{"compound": "La2PdPtGa2N2", "space_group": "P-4m2", "system": "1 + 1 superlattice", "method": "BEEF-vdW", "E_f [eV per atom]": -0.95}
{"compound": "HfZrTiAlN", "space_group": "Amm2, no. 38", "system": "(1,1) superlattice", "method": "r2SCAN+SOC", "remark": "doubtful: it includes the strain energy of another functional's geometry", "E_f [eV per atom]": -1.06}